amorphous In-Ga-Zn oxide (In:Ga:Zn = 1:3:6), O atom (bonded to 3 Zn; 2.72 Å from the defect) at an O vacancy (charge +2; the missing O was bonded to 1 In, 1 Ga and 1 Zn; nearest metals Ga at 2.3 Å, Zn at 2.4 Å, In at 2.5 Å, Ga at 2.7 Å and Zn at 3.2 Å)
functional: LAK on r²SCAN geometries
remark: such values missed their lab check; a learned potential made the glass
C_Q (e²qQ/h) of ¹⁷O: 4.25 MHz

TiSi2 in Fddd, Br migration by the interstitial mechanism, at rest Br takes a site of Si and pushes that atom out, with a the shortest axis and c the longest, in the fastest direction, along [001], under 1 bar each of HBr and H2, as if the solution stayed dilute and no compound formed
functional: r²SCAN + harmonic transition-state theory
remark: not checked against measurements; the small cell strains the saddle, raising its energy
log10 P (permeability in atoms/m/s, T = 100 °C): -76.2
log10 P (permeability in atoms/m/s, T = 400 °C): -34.7
log10 P (permeability in atoms/m/s, T = 800 °C): -15.4

amorphous InGaZnO4 of low density (4.75 g/cm³), In atom (with a share of the trapped electrons; neighbours O at 2.15, 2.18 and 2.19 Å; nearest metal Ga at 2.77 Å; 1.6 Å from the defect) at an O vacancy (charge 0; the missing O was bonded to 1 In and 1 Ga; nearest metals In at 1.6 Å, Ga at 1.6 Å, In at 3.2 Å, Zn at 3.6 Å and Ga at 3.8 Å)
functional: LAK on r²SCAN geometries
remark: such values missed their lab check, which had only other elements; a learned potential made the glass
quadrupole coupling constant C_Q of ¹¹⁵In: -316 MHz
asymmetry parameter η of the electric field gradient tensor: 0.66

beryllium- and zirconium-codoped wurtzite AlN, with 8.33% and 8.33% of cation sites occupied, respectively, single-domain, fully relaxed Al40Be4Zr4N48 supercell, one special quasi-random structure
functional: DFT-HSE06
remark: not checked against measurements
piezoelectric tensor component e33: 1.88 C/m2
piezoelectric tensor component e31: -0.66 C/m2
piezoelectric tensor component e15: -0.29 C/m2
effective piezoelectric stress coefficient e31,f of a clamped film: -1.41 C/m2

gaseous ReO3Cl, name: chlorotrioxorhenium
functional: CCSD(T)//ωB97X-D3(BJ)
remark: not checked against measurements
VIE: 12.36 eV
adiabatic IE: 12.02 eV
electron affinity at the fixed neutral geometry: 1.29 eV
electron affinity (adiabatic): 1.85 eV
VDE (anion): 2.29 eV

the gas-phase reaction Si(CH3)3(NHSi(CH3)3) + Si(NH2)4 → Si(CH3)3(NHSi(NH2)3) + Si(CH3)3(NH2), second reactant: a molecular model of an amino group; surface modeled: silicon nitride
functional: transition-state theory with Eckart tunneling on ωB97M-V//ωB97X-D3(BJ)
remark: not checked against measurements
decadic logarithm of the fraction of reactive collisions in the infinite-pressure limit at 100 °C: -29.5
decadic logarithm of the fraction of reactive collisions in the infinite-pressure limit at 200 °C: -24.8
decadic logarithm of the fraction of reactive collisions in the infinite-pressure limit at 300 °C: -21.7
decadic logarithm of the fraction of reactive collisions in the infinite-pressure limit at 400 °C: -19.6

an interstitial O2 molecule in amorphous In-Ga-Zn oxide (In:Ga:Zn = 2:1:2), at a site beside a void where it rests at charge 0 as a triplet O2 molecule, with O bonded to In at 2.57 Å, and O bonded to no metal
functional: DD-PBE0
remark: a learned potential made the glass; not checked against measurements, and a related check on crystals missed; one site in one model
U_eff: 0.50 eV

methylated amorphous SiO2 (a model of SiOCH), with 2.8 Si-CH3 and 1.4 OH per nm², reaction Ru(chd)(CO)3 → Ru(chd)(CO)2* + CO (Ru(chd)(CO)3 = tricarbonyl(1,3-cyclohexadiene)ruthenium), 1.45 nm² cell, gas at 10 Pa
functional: transition-state theory on HSE06-D3(BJ)//r²SCAN+rVV10
remark: r2SCAN+rVV10 missed its lab check on sticking probabilities; one patch of a glass that a learned potential made; the slab may have a lower form; with estimated vibrations
base-10 logarithm of the per-site net rate in s⁻¹ at 150 °C, assuming no competing reactions: -13.1
base-10 logarithm of the per-site net rate in s⁻¹ at 250 °C, assuming no competing reactions: -10.9
base-10 logarithm of the per-site net rate in s⁻¹ at 350 °C, assuming no competing reactions: -9.4
base-10 logarithm of the per-site net rate in s⁻¹ at 450 °C, assuming no competing reactions: -8.2

Ge(110) slab with H atoms on the remaining surface sites, gain peak (mostly the Si-H stretch of SiH2 bonded to C and Ge) in the infrared difference spectrum (after less before, reacting groups only, field normal to the surface, 20 cm-1 line width) of the step SiH3CH3(g) → SiH2CH3* + H* (at two bonded surface atoms (bare Ge and bare Ge)), cell area 1.4 nm²
functional: r²SCAN+rVV10
remark: not checked against measurements; this method's intensities are noisy on Si and Ge, and weak ones by twofold or more; the product may have lower forms
IR band strength gained per cell, quoted for a single line with the same peak height: 3.0 km/mol

F occupying the oxygen site in amorphous 1:3:2 In-Ga-Zn oxide, O site with d(O–Ga) = 1.87 Å and d(O–In) = 2.07, 2.07 Å in the defect-free cell, εF at CBM, μ = ½E(F2) and ½E(O2)
functional: HSE06 (relaxed in HSE06)
remark: a learned potential made the glass; not checked against measurements; one site in one model
defect formation energy E^f[X^q] for q = +1: -0.51 eV

Ag2Te2O7 in Imma, r2SCAN structure, axes a < c < b
functional: DFT-r2SCAN
remark: its Fermi surface is small, so slight doping could change this greatly; it has a gap, or nearly one, in some functional, so may be no metal
Sharvin conductance per unit area through the (111) plane: 0.0257 ×10¹⁵ S/m²

gaseous IrCp(OH2), name: aqua(cyclopentadienyl)iridium
functional: PBE0-D3(BJ)//ωB97X-D3(BJ)
remark: not checked against measurements
vertical detachment energy of the anion (weakly bound fragments): 1.58 eV

substitutional hydrogen on an oxygen site, H_O, in amorphous indium gallium zinc oxide (In:Ga:Zn = 2:3:1), mean value over the sites
functional: DD-PBE0
remark: a learned potential made the glass; not checked against measurements; some of its traps are shallow in r2SCAN, and may ionise in a larger cell
trap depth Ec − Et (+/−): -0.18 eV
depth of the ε(+1/-1) transition level below the CBM, after any downhill hop at each charge: -0.25 eV

porous organosilica glass (SiCOH) with Me/Si = 2/3 (simulation cell: Si27C18O45H54), reaction Si-O + H2O → Si-OH + H-O of one molecule with one Si-O bond, for one reaction site picked to give a low-energy product, where O joining 2 Si at 160° is displaced from Si bonded to 3 O and 1 C, breaking a 1.63 Å bond
functional: r²SCAN on r²SCAN+rVV10 geometries
remark: the same calculation in r2SCAN+rVV10 missed its lab check on reaction energies; the glass is a bond-switching model
product-state energy with the free molecule plus empty glass as the zero of energy (negative = more stable): -0.33 eV

RuCl2(CO)3 on Al-terminated RuAl(100)
functional: optB88-vdW//rev-vdW-DF2
remark: the same calculation in rev-vdW-DF2 missed its lab check; some starts fell apart, so it may be short-lived
adsorption energy E_ads (negative = bound): -4.62 eV
formation energy relative to Ru(s), CH4(g), H2O(g), HCl(g) and H2(g): 0.99 eV

CH3NH2 on Si-terminated RhSi(011) in the MnP structure, indexed with b < a < c
functional: rev-vdW-DF2
ZPE change on adsorption: 0.09 eV
net atoms-in-molecules (AIM) charge of the adsorbate: 0.00 e
ΔΦ (after minus before adsorption) at one adsorbate per 1.58 nm²: -0.83 eV
harmonic ν_max of the adsorbate: 3367 cm⁻¹

wurtzite Al0.67Sc0.33N with Ga on 16.7% of the cation sites, stress-free, one quasi-random Al24Sc16Ga8N48 cell, lowest unconstrained path found for polarization reversal in 48 formula units
functional: DFT (LDA)
remark: not checked against measurements
energy barrier for polarization reversal: 68.1 meV per formula unit

gas-phase dissociative electron attachment e⁻ + SiPhF2 → SiF2 + Ph⁻
functional: ωB97M-V//ωB97X-D3(BJ)
remark: not checked against measurements
thermochemical reaction threshold ΔE(0 K): 0.90 eV

gaseous C6H5NHCH3
functional: ωB97X-D3(BJ)
electric dipole moment: 1.68 D

Pca2₁ Hf0.5Zr0.5O2 with 6.25% La on cation sites, compensated by vacancies on 1.56% of O sites, Hf15Zr15La2O63 SQS (one configuration), (111) film strained biaxially by +1%, collective polarization reversal with role reversal of polar and spacer layers
functional: HSE06 on r²SCAN+rVV10 geometries
computed bandgap energy (at the transition state): 5.09 eV

H interstitial in 2:2:1 (In:Ga:Zn) amorphous In-Ga-Zn oxide, EF at CBM, ½H2 as reference state, 168-atom structure no. 2
functional: DFT-r2SCAN
remark: a learned potential made the glass; not checked against measurements
lowest defect formation energy over all sites, charge state +1: -1.41 eV
formation energy of the charge -1 defect at its most stable site, with only hydrides counted in the -1 state: 0.38 eV
energy of formation at the most favourable site as a hydroxyl group with two neighbouring trapped electrons (charge -1): 0.16 eV

a-Al2O3 with an OH site density of 7.2 sites/nm², reaction [C2H5O]* + Hf(NMe2)4 → NMe2* + [C2H5O]Hf(NMe2)3 (Hf(NMe2)4 = tetrakis(dimethylamido)hafnium) at a full inhibitor layer of ethanol (bound by EtOH + OH* → C2H5O* + H2O; 5.4 per nm²), less one molecule per cell,, supercell area 1.11 nm², p_gas = 10 Pa
functional: transition-state theory on r²SCAN+rVV10
remark: not checked against measurements; from a constrained structure, not a true saddle; one patch of a glass that a learned potential made; the separated products may be too high; the slab has a lower form; with estimated vibrations
base-10 logarithm of the per-site net rate in s⁻¹ at 150 °C, assuming no competing reactions: -9.9
base-10 logarithm of the per-site net rate in s⁻¹ at 250 °C, assuming no competing reactions: -9.1
base-10 logarithm of the per-site net rate in s⁻¹ at 350 °C, assuming no competing reactions: -8.5

AlN in P63mc, ordered alloy with Si on 1 of 8 N sites, wurtzite structure, neutral Al8N7Si cell of symmetry P3m1, in shear on (10-10) along [-12-10], other stresses relaxed
functional: DFT-PBEsol
τ_true(γ = 21%): 9.95 GPa
τ_true(γ = 24.5%): 10.8 GPa
τ_true(γ = 26.5%): 11.0 GPa
τ_true(γ = 28%): 11.0 GPa
τ_true(γ = 28.4%): 10.8 GPa
τ_true(γ = 28.9%): 10.4 GPa

CH3O adsorbed on Co/Si-terminated CoSi2(110)
functional: RPBE//rev-vdW-DF2
remark: the same calculation in rev-vdW-DF2 missed its lab check
reaction energy to form it from the gases CH4, H2O and H2: 0.56 eV